Simulation summary

Calculations on Ce-doped polar orthorhombic ZrO2 (Pca2₁) with Ce on 12.5% of cation sites (single-domain (111) epitaxial film at -2% in-plane biaxial strain, single Zr28Ce4O64 SQS, 1 ∥ long axis, 3 ∥ polarization defined relative to the fluorite phase) with r²SCAN (remark: not checked against measurements) yield a stiffness tensor element c11 of 368 GPa, a stiffness tensor element c22 of 390 GPa, a stiffness tensor element c33 of 385 GPa, a stiffness tensor element c23 of 141 GPa, a stiffness tensor element c13 of 130 GPa and a stiffness tensor element c12 of 156 GPa.

With r²SCAN, we obtain for polar orthorhombic (Pca21) Hf0.5Zr0.5O2 with Sr on 3.12% of the cation sites and compensating vacancies on 1.56% of the O sites (single-domain (001) epitaxial film at -1% in-plane biaxial strain, single Zr16Hf15SrO63 SQS, 1 ∥ long axis, 3 ∥ polarization defined relative to the fluorite phase) (remark: not checked against measurements) a stiffness tensor element c11 of 395 GPa, a stiffness tensor element c22 of 382 GPa, a stiffness tensor element c33 of 391 GPa, a stiffness tensor element c23 of 132 GPa, a stiffness tensor element c13 of 121 GPa and a stiffness tensor element c12 of 162 GPa.

With r2SCAN+rVV10, we obtain for wurtzite-structure AlN containing 8.33 at.% indium and 8.33 at.% lutetium relative to total cations (zero stress, single Al40In4Lu4N48 SQS, monodomain state) (remark: not checked against measurements) a stiffness tensor element c11 of 349 GPa, a stiffness tensor element c12 of 139 GPa, a stiffness tensor element c13 of 113 GPa, a stiffness tensor element c33 of 329 GPa and a stiffness tensor element c44 of 103 GPa.

Calculations on Ge-doped polar orthorhombic Hf0.5Zr0.5O2 (Pca2₁) with Ge on 6.25% of cation sites (single-domain (111) epitaxial film at +1% in-plane biaxial strain, single Hf15Zr15Ge2O64 SQS, 1 ∥ long axis, 3 ∥ polarization defined relative to the fluorite phase) with LDA (remark: not checked against measurements) yield a stiffness tensor element c11 of 328 GPa, a stiffness tensor element c22 of 383 GPa, a stiffness tensor element c33 of 385 GPa, a stiffness tensor element c23 of 134 GPa, a stiffness tensor element c13 of 105 GPa and a stiffness tensor element c12 of 129 GPa.

Calculations on polar o-phase HfO2 with Zr replacing 75% of the cations plane by plane, in adjacent cation planes normal to its a axis (at zero stress, Zr24Hf8O64 supercell without domain walls, tensor axes: 1 long axis, 3 along P (P = 0 in fluorite)) with HSE06 (remark: not checked against measurements) yield a stiffness tensor element c11 of 363 GPa, a stiffness tensor element c22 of 410 GPa, a stiffness tensor element c33 of 402 GPa, a stiffness tensor element c23 of 132 GPa, a stiffness tensor element c13 of 103 GPa and a stiffness tensor element c12 of 139 GPa.

With r²SCAN, we obtain for wurtzite GaN:Si with 6.25% cation-site substitution and 2.08% of cation sites vacant for charge compensation (zero stress, single Ga44Si3N48 SQS, monodomain state) (remark: not checked against measurements) a stiffness tensor element c11 of 354 GPa, a stiffness tensor element c12 of 128 GPa, a stiffness tensor element c13 of 92 GPa, a stiffness tensor element c33 of 390 GPa and a stiffness tensor element c44 of 96 GPa.

Calculations on polar orthorhombic (Pca21) ZrO2 with Pb on 6.25% of the cation sites and compensating vacancies on 3.12% of the O sites (fully relaxed, one Zr30Pb2O62 special quasirandom structure (SQS), single-domain, x_1 along the long axis and x_3 along P, with P referenced to fluorite) with LDA (remark: not checked against measurements) yield a stiffness tensor element c11 of 357 GPa, a stiffness tensor element c22 of 330 GPa, a stiffness tensor element c33 of 323 GPa, a stiffness tensor element c23 of 111 GPa, a stiffness tensor element c13 of 108 GPa and a stiffness tensor element c12 of 137 GPa.

Calculations on wurtzite GaN with Zn on 16.7% of the cation sites and Sn on 16.7% of the cation sites (stress-free, one quasi-random Ga32Zn8Sn8N48 cell, single domain) with HSE06 (remark: not checked against measurements) yield a stiffness tensor element c11 of 319 GPa, a stiffness tensor element c12 of 124 GPa, a stiffness tensor element c13 of 94 GPa, a stiffness tensor element c33 of 340 GPa and a stiffness tensor element c44 of 85 GPa.